r2SCAN+rVV10 gives the (101) face of CsPt2Zn2 [I4/mmm, #139] a surface energy per unit area of 0.78 J/m².